Computed values

PBEsol predicts that an isolated Ru adatom on Mo(110) with 25% Ni in the top layer (remark: the same calculation in r2SCAN+rVV10 missed its lab check on metal adatoms; the added element's arrangement is assumed) has an adatom binding energy relative to the free atom (negative = bound) of -7.158 eV.
RPBE gives an individual W adatom on Ru(0001) in the presence of 0.25 ML of coadsorbed S (remark: the same calculation in r2SCAN+rVV10 missed its lab check on metal adatoms; the added element's arrangement is assumed) an adatom binding energy relative to the free atom (negative = bound) of -5.979 eV.
r²SCAN+rVV10 predicts that an isolated Cu adatom on Cu(100) carrying one O atom per four surface atoms (remark: this method missed its lab check on metal adatoms; the added element's arrangement is assumed) has an adatom binding energy relative to the free atom (negative = bound) of -3.093 eV.
r²SCAN+rVV10 gives a F adatom on W(110) (remark: not checked against measurements) an adatom binding energy relative to the free atom (negative = bound) of -4.999 eV.